DFT results

formula	space group	system	theory	remark	result
Ra$_{2}$SrHf$_{2}$O$_{7}$	#139	-	HLE16	-	ε$_{∞}$ (isotropic average) 3.866; mean long-wavelength refractive index 1.966; signed birefringence (n$_{ε}$ − n$_{ω}$) -0.009
PbYAgS$_{2}$Se	#63	-	LMBJ	-	effective mass of electrons 0.48 m_0
In$_{3}$Al$_{2}$As$_{4}$Sb	#160	-	PET-MAD-S 1.6 (machine-learned potential)	-	lowest q = 0 optical phonon frequency ν$_{opt}$ (minus sign if imaginary) 31.44 cm-1
Ba$_{3}$In$_{2}$O$_{6}$	#139	-	r²SCAN	-	static relative permittivity 22.2
AgBiOTe	#129	+0.75% shear deformation between [001] and [110]	r²SCAN	-	lowest q = 0 optical phonon frequency ν$_{opt}$ (minus sign if imaginary) 11.88 cm-1
Zr$_{2}$In	#194	-	MACE-MPA-0 (machine-learned potential)	-	incompressibility 98 GPa
AgCu$_{2}$PS$_{4}$	#31	-	r²SCAN	without LO-TO splitting	top zone-centre optical mode 501 cm-1
RbK2Ag3Sb2	R-3m	-	DD-RSH-CAM	-	calculated smallest direct gap 2.008 eV
SrBi$_{2}$HfO$_{6}$	#146	-	GGA-PBEsol	-	lowest q = 0 optical phonon frequency ν$_{opt}$ (minus sign if imaginary) 75.02 cm-1; ε$_{∞}$ (isotropic average) 5.643; mean long-wavelength refractive index 2.376; signed birefringence (n$_{ε}$ − n$_{ω}$) -0.077
BiTlF$_{6}$	#148	+1.2% (10$\bar{1}$0) biaxial strain	PET-OMat-S (machine-learned potential)	-	V/N 20.3 Å^3/atom
Ca2Sn3O8	C2/m	-2% uniaxial strain along [010]	GGA-PBEsol	-	lowest q = 0 optical phonon frequency ν$_{opt}$ (minus sign if imaginary) 115.5 cm-1; ε$_{∞}$ (isotropic average) 3.741; mean long-wavelength refractive index 1.934
LaMnSbO$_{6}$	#149	(10$\bar{1}$0) biaxial strain, ε$_{∥}$ = -3%, ε$_{⊥}$ = 0	mTASK	-	largest atomic spin magnetic moment 3.085 μ_B
Co$_{2}$SiGe$_{2}$	#164	in the Co$_{2}$GaGe$_{2}$ lattice	HSE	-	lowest q = 0 optical phonon frequency ν$_{opt}$ (minus sign if imaginary) 83.49 cm-1
YScIn2N4	C2/m	+1.2% biaxial strain in the (001) plane	r²SCAN	-	energy relative to the unstrained structure 3.593 meV per atom; average of the two in-plane principal stresses (tension taken as positive) 3.590 GPa
ZrRhBi	#216	in the ZrRhSb lattice	TPSSh	-	calculated smallest direct gap 2.061 eV
CaNiRuGe$_{2}$	#119	-	HSE	doubtful: it includes the strain energy of another functional's geometry	ΔH$_{f}$ -0.59 eV atom⁻¹